DFT results

We ran DFT (PBEsol) on tetragonal (P42/nmc) HfO2 with Ca on 3.12% of the cation sites and Ta on 6.25% of the cation sites (stress-free, one quasi-random Hf29Ta2CaO64 cell) (remark: the same calculation in r2SCAN+rVV10 missed its lab check; the tetragonal cell is distorted, and is tetragonal only on average) and found that its relative energy (polar Pca2_1 phase = 0) is 50.9 meV per formula unit.
When (Mg, Nb):HfO2, antipolar orthorhombic Pbca, Mg/(all cations) = 3.12%, Nb/(all cations) = 6.25% (unstressed, disorder represented by a single Hf29Nb2MgO64 quasirandom cell) is calculated with r2SCAN+rVV10 (remark: not checked against measurements), the relative energy (polar Pca2_1 phase = 0) is -18.6 meV per formula unit.
When antipolar orthorhombic Pbca Hf0.75Zr0.25O2 with a silicon cation fraction of 6.25% (unstressed, disorder represented by a single Hf23Zr7Si2O64 quasirandom cell) is calculated with DFT (PBEsol) (remark: not checked against measurements), the relative energy (polar Pca2_1 phase = 0) is 13.4 meV per formula unit.
When C-doped tetragonal (P42/nmc) Hf0.5Zr0.5O2 with C on 1.56% of anion sites and charge-compensating O vacancies on 1.56% of O sites (unstressed, disorder represented by a single Hf16Zr16CO62 quasirandom cell) is calculated with r2SCAN+rVV10 (remark: this method missed its lab check), the relative energy (polar Pca2_1 phase = 0) is 26.0 meV per formula unit.
When t-phase ZrO2 (space group P42/nmc) with 12.5 cation% Sc and 6.25 cation% W (unstressed, disorder represented by a single Zr26Sc4W2O64 quasirandom cell) is calculated with r2SCAN+rVV10 (remark: this method missed its lab check), the relative energy (polar Pca2_1 phase = 0) is -2.6 meV per formula unit.
We ran r2SCAN+rVV10 on tetragonal (P42/nmc) Hf0.25Zr0.75O2 with Sr on 6.25% of the cation sites and compensating vacancies on 3.12% of the O sites (stress-free, one quasi-random Zr23Hf7Sr2O62 cell) (remark: this method missed its lab check; the tetragonal cell is distorted, and is tetragonal only on average; nearer to cubic than to tetragonal) and found that its relative energy (polar Pca2_1 phase = 0) is -28.0 meV per formula unit.
When t-phase ZrO2 (space group P42/nmc) with 12.5 cation% La and 6.25 cation% W (unstressed, disorder represented by a single Zr26La4W2O64 quasirandom cell) is calculated with HSE06 on r2SCAN+rVV10 geometries (remark: the same calculation in r2SCAN+rVV10 missed its lab check; the tetragonal cell is distorted, and is tetragonal only on average), the relative energy (polar Pca2_1 phase = 0) is -34.2 meV per formula unit.
We ran HSE06 on r2SCAN+rVV10 geometries on Al,Si-codoped m-HfO2 (P21/c), 12.5% Al and 6.25% Si per cation site, compensating V_O on 3.12% of O sites (unstressed, disorder represented by a single Hf26Al4Si2O62 quasirandom cell) (remark: not checked against measurements) and found that its relative energy (polar Pca2_1 phase = 0) is -100.1 meV per formula unit.
When lanthanum-doped antipolar orthorhombic Pbca HfO2 with 12.5% of cation sites taken by La, 3.12% of O sites vacant for charge compensation and dopants filling consecutive adjacent cation planes normal to the polar-phase c axis (unstrained Hf28La4O62 supercell) is calculated with r2SCAN+rVV10 (remark: not checked against measurements; the polar phase is strongly distorted), the relative energy (polar Pca2_1 phase = 0) is -16.4 meV per formula unit.
When Sr-Mo co-doped Pbcn HfO2 (6.25 cat.% Sr, 6.25 cat.% Mo) (unstressed, disorder represented by a single Hf28Sr2Mo2O64 quasirandom cell) is calculated with r2SCAN meta-GGA (remark: not checked against measurements), the relative energy (polar Pca2_1 phase = 0) is -2.3 meV per formula unit.
We ran DFT (PBEsol) on antipolar orthorhombic (Pbca) ZrO2 with Mg on 3.12% of cation sites, compensating vacancies on 1.56% and uncompensated vacancies on 3.12% of O sites (unstressed, disorder represented by a single Zr31MgO61 quasirandom cell) (remark: not checked against measurements) and found that its relative energy (polar Pca2_1 phase = 0) is -9.0 meV per formula unit.
When tetragonal (P42/nmc) ZrO2 co-doped with La on 3.12% and Sc on 3.12% of the cation sites, with compensating vacancies on 1.56% of the O sites (unstressed, disorder represented by a single Zr30LaScO63 quasirandom cell) is calculated with DFT-LDA (remark: the same calculation in r2SCAN+rVV10 missed its lab check), the relative energy (polar Pca2_1 phase = 0) is -11.1 meV per formula unit.